r2SCAN gives the (10-10) surface of Rh3BSb in P63/m a surface energy of 1.54 J/m2. r2SCANh gives SnIn2Te in No. 122 a formation energy of -0.26 eV/atom. r2SCAN+rVV10 gives ordered Hg0.75Zn0.25S in No. 215 a volume of 23.9 Å³/atom. r2SCAN+rVV10 predicts that the (2 1 0) PdNbGe surface in No. 62 has a surface energy of 1.92 J/m2. r2SCAN gives Mn3As in Cmcm a density of 6.70 g/cm³, an energy above competing phases of -3 meV/atom, a cohesive energy of 3.41 eV/atom and a states at Fermi level of 0.35 per eV per atom. r2SCAN gives Ir4La8Sr in No. 87 a formation energy of -0.63 eV/atom. RPBE predicts that the (1 1 1) Mn23B6 surface in No. 225 has an adsorption energy of H by RPBE of -0.57 eV, an adsorption energy of OH by RPBE of -0.80 eV and an adsorption energy of H less that of OH by RPBE of 0.23 eV. r2SCAN predicts that Cu3Au-type CdPt3 has a formation energy of -0.24 eV/atom. r2SCAN gives BiHg2Cs in No. 62 a shear modulus of 7 GPa and a Young's modulus of 19 GPa. the study of adsorption in HSE06 (starting from r2SCAN+rVV10's structures) gives the (11-216) ordered W0.25Mo0.75Se2 surface in No. 187 an adsorption energy of H by HSE06 of -0.83 eV. r2SCAN predicts that the (1 5 1) RuWTa3 surface in No. 63 has a surface energy of 3.01 J/m2. r2SCAN+rVV10 predicts that Mo32SeS63 in No. 156 has a formation energy of -0.99 eV/atom.